Computed values

Within a mean-field microkinetic model on RPBE//rev-vdW-DF2 (worse than guessing on published processes), thermal ALD of NiAl on Al/Ni-terminated NiAl(110) from Ni(acac)2, then Al(CH3)3, then H2 (doses: 10 Pa for 2 s then 100 Pa for 10 s then 100 Pa for 10 s, with 5 s purges, acac: acetylacetonate) (remark: this model missed its lab check; the model has no sink for the precursor's carbon, so any that stays limits growth; saturation is unsure, as dense layers rebuild the surface; no growth of NiAl; that may be false, as this functional puts deposition too far uphill) is found to have a net Al growth per cycle (100 °C) of 0.00 atoms/nm² and a net Ni growth per cycle (100 °C) of 0.00 atoms/nm².
Randomly placed P atoms on Co sites in Co (space group P63/mmc) (6.2 per 100 lattice sites, begun with parallel moments) was studied in GGA-PBEsol, where its shortest distance from P to the nearest P equals 2.64 Å, its shortest distance from P to the nearest Co equals 2.23 Å and its shortest distance from Co to the nearest Co equals 2.31 Å.
Within LAK on r2SCAN geometries, an O atom (neighbours Ga at 1.87 Å (which has 4 O), Zn at 1.95 Å (4 O), Zn at 1.95 Å (3 O), Zn at 2.22 Å (5 O); 3.2 Å from the defect) at an O vacancy (charge +1; the missing O was bonded to 1 In and 2 Zn; nearest metals Zn at 1.9 Å, Zn at 2.0 Å, In at 2.7 Å, Ga at 3.6 Å and Zn at 3.6 Å) in InGaZnO₄ quenched into the amorphous state at 270 K ps⁻¹ (remark: not checked against measurements; a learned potential made the glass; this form is never the stable one in HSE06) is found to have an isotropic ¹⁷O hyperfine coupling of -34.4 MHz, a principal ¹⁷O hyperfine value (smallest in size) of -29.1 MHz, a principal ¹⁷O hyperfine value (middle in size) of -29.2 MHz and a principal ¹⁷O hyperfine value (largest in size) of -44.8 MHz.
Within r²SCAN, a Ga atom (bonded to 4 O; 2.96 Å from the defect) at an O vacancy (charge 0; the missing O was bonded to 3 Ga; nearest metals Ga at 1.6 Å, Ga at 1.6 Å, Ga at 3.0 Å, Ga at 3.1 Å and Ga at 3.8 Å) in amorphous form of Ga₂O₃ (remark: not checked against measurements; a learned potential made the glass; with the core hole its sign may differ) is found to have an initial-state Ga 1s binding-energy shift (relative to its element's mean in the defect-free film) of 0.53 eV and an initial-state Ga 1s binding-energy shift (relative to the same atom without the defect) of 0.27 eV.
A Ruᵢ center in ferroelectric lithium tantalate was studied in r²SCAN (remark: the spin is unsure; a lower state may be missing), where its unpaired electrons (charge 0) equals 0.0, its local moment on the Ru atom (charge +6, in its PAW sphere) equals 1.44 μB, its local moment on the Ru atom (charge +5, in its PAW sphere) equals 2.00 μB, its local moment on the Ru atom (charge +4, in its PAW sphere) equals 1.52 μB and its local moment on the Ru atom (charge +3, in its PAW sphere) equals 0.82 μB.
One impact of a neutral 42 eV Ar atom on (0001) plane of graphite (normal incidence, impact parameters 0.70 and 0.72 Å to two top-layer C atoms, slab at 0 K, depth measured from the topmost host atom, positive inward) was studied in r2SCAN molecular dynamics (remark: one trajectory, not a mean), where its gain in potential energy (at 63.3 fs) equals 29.05 eV, its gain in potential energy (at 84.9 fs) equals 18.85 eV, its gain in potential energy (at 97.4 fs) equals 20.09 eV, its gain in potential energy (at 108.5 fs) equals 21.29 eV, its gain in potential energy (at 119.3 fs) equals 15.57 eV and its gain in potential energy (at 130.5 fs) equals 18.00 eV.
Within r²SCAN, wurtzite-structure GaN alloyed with Sc at 33.3% cation-site occupancy, Sc atoms filling entire columns along c (Ga₃₂Sc₁₆N₄₈ supercell, zero stress) (remark: not checked against measurements) is found to have an electromechanical coupling kt² of 7.3 %.
HF₂⁻-induced Si–N bond scission at the Si(OH)₂-NH unit of the silicon nitride model ring Si(OH)₂NH(SiH₂NH)₂ in water (3 additional explicit waters, etchant concentration 1 mol/L, associative mechanism, alternative to the lowest-energy path located) was studied in LC-ωPBE-D3(BJ)/SMD//B3LYP-D4 (remark: this method missed its lab check; ωB97M-V's Si-N barriers are far below those from measured etch rates), where its Gibbs energy barrier at 25 °C (largest rise from the reactants or any minimum reached first) equals 65.2 kJ/mol.
the gas-phase DEA reaction CHI + e⁻ → CI⁻ + H was studied in ωB97M-V//ωB97X-D3(BJ) (remark: not checked against measurements; a ground state's spin is unsure), where its thermochemical threshold energy at 0 K equals 1.76 eV.
Within r2SCAN+rVV10//rev-vdW-DF2, SiF₃I* on Si-terminated TiSi₂(021) (C49 phase, cell with a < c < b) (remark: the same calculation in rev-vdW-DF2 missed its lab check on binding energies) is found to have a harmonic free energy of adsorption at 10 Pa (200 °C) of 0.89 eV, a harmonic free energy of adsorption at 10 Pa (300 °C) of 1.13 eV and a harmonic free energy of adsorption at 10 Pa (400 °C) of 1.37 eV.
The reaction HCl(g) → HCl(surface, split or whole) on restructured amorphous SiO₂ surface bearing free OH groups following uptake of 4.1 HCl per nm² (lateral cell area of 1.45 nm²) was studied in r2SCAN+rVV10 (remark: not checked against measurements; a rebuilt layer, which a real surface needn't reach; its edge-sharing tetrahedra may be unusually reactive; one patch of a glass that a learned potential made), where its mean reaction energy (from zero up to this coverage) equals -0.87 eV and its mean reaction energy (from 2.8 per nm² up to this coverage) equals -0.49 eV.
Within rev-vdW-DF2, the reaction CuCl* → Cu* + Cl* on Al-terminated θ-CuAl2(001) precovered with 15.7 Al per nm² (simulation cell of 1.46 nm² in the surface plane) (remark: this method missed its lab check on clean surfaces' barriers; the surface itself rearranges; an adsorbed state may be short-lived) is found to have a reverse activation barrier from the separately adsorbed products of 0.47 eV.
Within optB88-vdW//rev-vdW-DF2, the reaction SiClCH3* → CH3* + SiCl* on Si-terminated PtSi(011) (axes b < a < c) (remark: the same calculation in rev-vdW-DF2 missed its lab check) is found to have an activation barrier from the adsorbed reactant of 1.24 eV.
Within r2SCAN with semicore states, a Ga atom (bonded to 4 O at 1.79 to 1.90 Å) in amorphous oxide with a metal composition of In:Ga:Zn = 2:3:1 (non-defective cell, melt-quench realization 2) (remark: such values missed their lab check; a learned potential made the glass) is found to have a quadrupole coupling C_Q of ⁷¹Ga of 25.2 MHz.
Within RPBE on rescaled r2SCAN geometries, a freestanding 1.49-nm-thick (0001)-oriented thin film of hexagonal ruthenium (space group P6₃/mmc) (7 ML thick) (remark: not checked against measurements) is found to have an excess energy over the bulk crystal (0 K) of 0.277 eV/atom and an excess energy per nominal surface area (0 K) of 2.40 J/m².
the aqueous reaction CH3COOH + Si(OH)3(NHSiH3) → Si(OH)3(OC(O)(CH3)) + SiH3(NH2) (undissociated molecules at 1 mol/L in pure water, no explicit solvent) was studied in ωB97M-V/C-PCM//B3LYP-D4 (remark: checked against only a few measurements), where its Gibbs energy of reaction at 25 °C equals -18.3 kJ/mol.
Within LAK on r2SCAN geometries, an O atom (bonded to 3 In; 3.77 Å from the defect) at interstitial H (charge -1; as a hydroxyl; nearest metals In at 2.6 Å, Ga at 2.7 Å, In at 2.7 Å, In at 2.7 Å and In at 2.8 Å) in amorphous oxide with a metal composition of In:Ga:Zn = 10:1:1 (remark: such values missed their lab check; a learned potential made the glass; it may ionize in a larger cell; metals trap two of the electrons, and in HSE06 such forms are almost never as stable as charge +1) is found to have a quadrupole coupling C_Q of ¹⁷O of 4.12 MHz.
Within PBEsol + non-self-consistent spin-orbit coupling on rescaled r2SCAN geometries, a freestanding 0.43-nm-diameter nanowire oriented along the [110] direction of cubic tungsten (space group Im3̄m) (4 atoms per unit cell) is found to have a density of states at the Fermi level of 0.865 states/(eV atom).
tetragonal Nb₅Ni₄P₄ (space group I4/m) (at the r2SCAN equilibrium geometry) was studied in HSE06 + Boltzmann transport with a constant mean free path (remark: the same calculation in r2SCAN missed its lab check), where its apparent carrier density from the size of the mean Hall coefficient at 295 K equals 2.11 ×10²² cm⁻³ and its Hall mobility at 295 K per nm of mean free path equals 1.15 cm²/(V s).
wz-GaN with Hf and compensating vacancies on 6.25% and 2.08% of the cation lattice sites, respectively (fully relaxed, one Ga₄₄Hf₃N₄₈ SQS, uniform switching through the layered hexagonal (P6_3/mmc) structure) was studied in LDA (remark: the same calculation in r2SCAN+rVV10 missed its lab check; real films switch at far lower fields), where its intrinsic coercive field from the path's steepest slope (forward) equals 32.0 MV/cm and its intrinsic coercive field from the path's steepest slope (backward) equals 32.0 MV/cm.
Within detailed balance with unit sticking on optB88-vdW//rev-vdW-DF2, Ni-terminated δ-Ni₂Si(100) (axes b < a < c) with adsorbed cyclo[CH(SiI₃)CHCHCHCH] (remark: the same calculation in rev-vdW-DF2 missed its lab check on binding energies) is found to have a log10 of the desorption rate constant in s⁻¹ (200 °C) of -7.7, a log10 of the desorption rate constant in s⁻¹ (300 °C) of -2.9 and a log10 of the desorption rate constant in s⁻¹ (400 °C) of 0.4.
the reaction SiH(OSiH₃)₂-SiH₃ + OH⁻ (Si-Si cleavage, aqueous, Si native oxide cluster model) (3 additional explicit H₂O, etchant at 1 mol L⁻¹, associative reaction path) was studied in r2SCAN-D4/SMD//B3LYP-D4 (remark: this method missed its lab check; rough, as its top isn't a saddle), where its Gibbs energy barrier at 25 °C (largest rise from the reactants or any minimum reached first) equals 39.8 kJ/mol and its log10 of the Eyring rate per bond in s⁻¹ (25 °C, 1 mol/L of etchant) equals 5.8.
Within ωB97M-V//ωB97X-D3(BJ), the gas-phase dissociative ionization e⁻ + BCl2(AsH3) → BCl2 + AsH3⁺ + 2 e⁻ (remark: not checked against measurements) is found to have a thermochemical threshold energy at 0 K of 10.09 eV.
An O atom (bonded to 1 Ga and 3 Zn; 3.21 Å from the defect) at interstitial H (charge +1; as a hydroxyl; nearest metals Zn at 2.3 Å, Ga at 2.4 Å, Ga at 2.8 Å, Zn at 3.0 Å and Zn at 3.1 Å) in a-GaZnO (Ga:Zn = 1:2) was studied in r²SCAN (remark: not checked against measurements; a learned potential made the glass; includes a lasting rearrangement of the glass; without the cell's charged background, about 0.2 eV higher per unit of positive charge; with the core hole its sign may differ), where its initial-state O 1s binding-energy shift (relative to its element's mean in the defect-free film) equals -0.36 eV and its initial-state O 1s binding-energy shift (relative to the same atom without the defect) equals 0.08 eV.
the gas-phase DEA reaction CH₂SH + e⁻ → H₂CS + H⁻ (parent molecule: sulfanylmethyl radical) was studied in PBE0-D3(BJ)//ωB97X-D3(BJ) (remark: not checked against measurements), where its thermochemical threshold energy at 0 K equals 1.42 eV.
Within scalar-relativistic r2SCAN, the Mn–Cd pair (neutral atoms, isolated) (lowest-energy electronic state found) is found to have a highest occupied orbital energy (0.3 Å apart) of -4.89 eV, a highest occupied orbital energy (0.35 Å apart) of -5.83 eV, a highest occupied orbital energy (0.4 Å apart) of -6.10 eV, a highest occupied orbital energy (0.45 Å apart) of -5.77 eV, a highest occupied orbital energy (0.5 Å apart) of -5.26 eV and a highest occupied orbital energy (0.6 Å apart) of -4.29 eV.
a parallel two-layer stack with GaSe (AbbA sites) below and ZrS₂ (CaB sites) above (atomic planes listed from the bottom, A/B/C for anions, layers strained to share one in-plane unit cell) was studied in optB86b-vdW (remark: not checked against measurements), where its theoretical band gap equals 0.57 eV.
Within r2SCAN + T-matrix and Boltzmann transport, a Pd_C center in 3C-silicon carbide (q = +2, no scattering by free electrons or holes) (remark: this method missed its lab check on dopants that give free carriers; the defect's scattering is probably a little low; may not be converged in the phonon mesh; rough, as it's largely extrapolated to long waves) is found to have a lattice thermal conductivity at 300 K (1e21 defects/cm³) of 56.9 W/(m K).
the aqueous-phase reaction of HF with Si(SiH₃)₃-SiH₃ (Si cluster model) that breaks the Si-Si bond (3 additional explicit H₂O, etchant at 1 mol L⁻¹, associative reaction path) was studied in LC-ωPBE-D3(BJ)/SMD//B3LYP-D4 (remark: this method missed its lab check; the change with temperature is unreliable), where its log10 of the Eyring rate per bond in s⁻¹ (80 °C, 1 mol/L of etchant) equals -11.7.
RhCl₃* → RhCl₂* + Cl* on Rh(111) was studied in RPBE//rev-vdW-DF2 (remark: it probably has a faster way to split; the saddle is mainly another motion than the bond's breaking), where its activation barrier from the adsorbed reactant equals 0.42 eV and its energy of the transition state relative to the gas-phase reactant equals -2.68 eV.
tetragonal niobium trialuminide (space group I4/mmm) (0.2 at% Nb above stoichiometry, D0_22 (tI8) polymorph) was studied in r2SCAN + transition-state theory with r2SCAN vibrations (remark: this method missed its lab check on diffusion in compounds; leaves out a mechanism that could be faster; uses lower magnetic states in which it wasn't relaxed; a lower path may exist), where its Arrhenius activation energy at 300 °C of the net-transport (not tracer) diffusivity of whole formula units (in the basal plane) equals 2.70 eV, its log10 of the net-transport (not tracer) diffusivity of whole formula units in cm²/s at 100 °C (in the basal plane) equals -40.1, its log10 of the net-transport (not tracer) diffusivity of whole formula units in cm²/s at 300 °C (in the basal plane) equals -27.4, its log10 of the net-transport (not tracer) diffusivity of whole formula units in cm²/s at 400 °C (in the basal plane) equals -23.8, its prefactor of the net-transport (not tracer) diffusivity of whole formula units (in the basal plane) equals 0.0003 cm²/s and its activation volume of the net-transport (not tracer) diffusivity of whole formula units (in the basal plane) equals 0.81 atomic volumes.
Al on Si's site in beta-Si3N4 (space group P63/m) (charge -1, Cs symmetry) was studied in HSE06 at r2SCAN's lattice, where its mean distance from Al to 4 N neighbours (for the defect's Al) equals 1.831 Å.